DFT results

Task: estimate the r2SCAN+rVV10 result for rhombohedral Rb3NaCe3S8 (R-3m, rhombohedral).
Answer: distance to the next valence band 0.00 eV

Q: What does r2SCAN+rVV10 give for C20H12N2O4Pb (P-1)?
A: The electrons per atom (filled shells, N 2p) is 3.5, the band centre from the valence band top (filled shells, N 2p) is -4.37 eV, the electrons per atom (filled shells, H 1s) is 0.7, the band centre from the valence band top (filled shells, H 1s) is -6.01 eV, the electrons per atom (filled shells, Pb 6s) is 1.9 and the band centre from the valence band top (filled shells, Pb 6s) is -5.09 eV.

Task: estimate the r2SCAN meta-GGA result for hexagonal Zr5PdBi3 (P63/mcm, hexagonal).
Answer: electrons per atom (filled shells, Zr 4d) 3.2, band centre from the Fermi level (filled shells, Zr 4d) -1.94 eV, electrons per atom (filled shells, Pd 4d) 9.1, band centre from the Fermi level (filled shells, Pd 4d) -3.59 eV, electrons per atom (filled shells, Bi 6s) 1.6 and band centre from the Fermi level (filled shells, Bi 6s) -11.79 eV

Task: estimate the r2SCAN meta-GGA result for La2PdGa7 (P-4m2).
Answer: quadrupole coupling size (Pd) 60.9 MHz and highest NQR line (Pd) 18.3 MHz